First-principles data

Cl on O's site in amorphous InGaZnO4 (cooled at 3 K/ps), at an O site originally bonded to Ga at 1.87 Å, Zn at 2.06 Å, In at 2.12 Å by HSE06 (remark: a learned potential made the glass; not checked against measurements; one site in one model) -> Fermi level, counted upwards from the conduction band minimum, at which the ion takes two electrons and parts into a neutral O vacancy and a distant ion (charge +1) 0.69 eV
a-InGaZnO (In:Ga:Zn = 2:1:1) with one O atom replaced by F, O site, original bond lengths 1.79 Å (Ga), 1.93 Å (Zn), 2.08 Å (In) by r²SCAN (remark: a learned potential made the glass; not checked against measurements; one site in one model) -> Fermi level, counted upwards from the conduction band minimum, at which the ion takes two electrons and parts into a neutral O vacancy and a distant ion (charge +1) 0.82 eV
a-InGaZnO (In:Ga:Zn = 1:1:4) with one O atom replaced by F, parent site O, CN = 3: Ga (1.82 Å), Zn (1.90 Å), Zn (1.94 Å) by r²SCAN (remark: a learned potential made the glass; not checked against measurements; one site in one model) -> Fermi level, counted upwards from the conduction band minimum, at which the ion takes two electrons and parts into a neutral O vacancy and a distant ion (charge +1) 0.77 eV
Cl-doped amorphous Ga-Zn-O (one Cl_O, Ga:Zn = 5:1), site: O, original bonds: O–Ga 1.83 Å, O–Ga 1.84 Å, O–Ga 1.92 Å by HISS (remark: a learned potential made the glass; not checked against measurements; one site in one model) -> Fermi level, counted upwards from the conduction band minimum, at which the ion takes two electrons and parts into a neutral O vacancy and a distant ion (charge +1) -1.00 eV
a-InGaZnO (In:Ga:Zn = 1:4:1) with one O atom replaced by F, site: O, original bonds: O–Ga 1.81 Å, O–Ga 1.93 Å, O–Ga 1.94 Å by HSE06 (relaxed in HSE06) (remark: a learned potential made the glass; not checked against measurements; one site in one model) -> Fermi level, counted upwards from the conduction band minimum, at which the ion takes two electrons and parts into a neutral O vacancy and a distant ion (charge +1) 0.16 eV
F-doped amorphous In-Ga-O (one F_O, In:Ga = 1:2), site: O, original bonds: O–Ga 1.88 Å, O–Ga 1.91 Å, O–Ga 1.95 Å by HSE06 (remark: a learned potential made the glass; not checked against measurements; one site in one model) -> Fermi level, counted upwards from the conduction band minimum, at which the ion takes two electrons and parts into a neutral O vacancy and a distant ion (charge +1) 0.72 eV